Computed values

| Crystal | Space group | Functional | Remark | Result |
|---|---|---|---|---|
| CaBe3O4(10-12) surface | P-62c | DFT-r2SCAN | perhaps lowered by a distortion | surface energy 1.0 J/m² |
| Ru10Ir17 | F-43m | DFT-PBEsol | - | net moment 0.0 μB per atom |
| Cs3ReO5 | P3121 | DFT-HSE06 | - | net moment 0.0 μB per atom |
| ReOs3Ir3(101) surface | Pbcm | DFT-r2SCAN | - | surface energy 3.2 J/m² |
| Cd2Si2SbAs3 | Pc | r2SCAN+rVV10 | - | energy of formation -0.1 eV per atom |
| In15IrSi8O40 | P2 | r2SCANh | - | net moment 0.0 μB per atom |
| cinnabar-type HgSe | - | G0W0@r2SCAN (with r2SCAN's spin-orbit coupling added) | - | computed excess of the least direct gap over the band gap by G0W0 with spin-orbit coupling 0.05 eV |
| Co3InN(211) surface | Pm-3m | DFT-r2SCAN | - | surface energy 1.7 J/m² |